Within r²SCAN, SrNiAsH₂ (space group P6₃/mmc, no. 194) is found to have a r2SCAN electron-phonon resistivity at 300 K in the lowest-resistivity direction of 16.91 uOhm cm.
Within r²SCAN, LiCo₂Si (space group Fm3̄m, no. 225) is found to have a r2SCAN electron-phonon resistivity at 300 K in the lowest-resistivity direction of 3.65 uOhm cm, a resistivity anisotropy ρ_max/ρ_min (r2SCAN) of 1, a r2SCAN electron-phonon resistivity at 77 K in the Ziman approximation of 0.30 uOhm cm, a temperature coefficient of the phonon-limited resistivity at 300 K in r2SCAN of 0.415 % per K, a τ_Drude (300 K, r2SCAN) of 40.9 fs and a ħω_p (r²SCAN) of 5.72 eV.